DFT results

B2 zirconium cobalt in Pm$\bar{3}$m | DFT-r2SCAN | width of the clear window above the lowest plasmon: 0.00 eV | width of the hyperbolic range of photon energy: 0.00 eV | chroma C*: 5 | lightness L*: 73 | redness a*: 1 | yellowness b*: -5
F6 Hg3 Sb1 in P$\bar{3}$m1 | r²SCAN+rVV10 | width of the clear window above the lowest plasmon: 2.09 eV | width of the hyperbolic range of photon energy: 3.15 eV | chroma C*: 7 | lightness L*: 83 | redness a*: -1 | yellowness b*: 7
K1 S6 Ta3 in P$\bar{6}$2m | DFT-r2SCAN | width of the clear window above the lowest plasmon: 1.29 eV | width of the hyperbolic range of photon energy: 0.75 eV | chroma C*: 9 | lightness L*: 54 | redness a*: 2 | yellowness b*: -9
Ag1 Nb2 S4 in P3m1 | DFT-r2SCAN | width of the clear window above the lowest plasmon: 0.35 eV | width of the hyperbolic range of photon energy: 0.42 eV | chroma C*: 8 | lightness L*: 65 | redness a*: 0.00 | yellowness b*: -8
As3 Mg5 Pd4 in P$\bar{4}$3m | DFT-r2SCAN | width of the clear window above the lowest plasmon: 0.00 eV | width of the hyperbolic range of photon energy: 0.00 eV | chroma C*: 37 | lightness L*: 81 | redness a*: -4 | yellowness b*: 36
Ac1 S1 Te1 in I4/mmm | DFT-r2SCAN | width of the clear window above the lowest plasmon: 0.51 eV | width of the hyperbolic range of photon energy: 1.99 eV | chroma C*: 55 | lightness L*: 79 | redness a*: -7 | yellowness b*: 55
Cl7 Cu4 Li9 in Cmmm | DFT-r2SCAN | width of the clear window above the lowest plasmon: 0.00 eV | width of the hyperbolic range of photon energy: 1.44 eV | chroma C*: 17 | lightness L*: 67 | redness a*: -3 | yellowness b*: 17
layered perovskite Sr2MoO4 in I4/mmm | r²SCAN+rVV10 | width of the clear window above the lowest plasmon: 0.16 eV | width of the hyperbolic range of photon energy: 1.50 eV | chroma C*: 30 | lightness L*: 57 | redness a*: -9 | yellowness b*: 29
As1 Li1 Sb2 in P4/mmm | r²SCAN+rVV10 | width of the clear window above the lowest plasmon: 0.00 eV | width of the hyperbolic range of photon energy: 0.00 eV | chroma C*: 1 | lightness L*: 95 | redness a*: -1 | yellowness b*: 0.00
B2 Ba1 H8 K1 in R$\bar{3}$m | r²SCAN+rVV10 | width of the clear window above the lowest plasmon: 4.55 eV | width of the hyperbolic range of photon energy: 0.43 eV | chroma C*: 51 | lightness L*: 57 | redness a*: 14 | yellowness b*: 49
Cu2 Li1 Si1 in Fm$\bar{3}$m | DFT-r2SCAN | width of the clear window above the lowest plasmon: 0.00 eV | width of the hyperbolic range of photon energy: 0.00 eV | chroma C*: 45 | lightness L*: 56 | redness a*: 40 | yellowness b*: -21
ZrCu2Hg in Fm-3m | DFT-r2SCAN | width of the clear window above the lowest plasmon: 0.02 eV | width of the hyperbolic range of photon energy: 0.00 eV | chroma C*: 7 | lightness L*: 69 | redness a*: 7 | yellowness b*: -3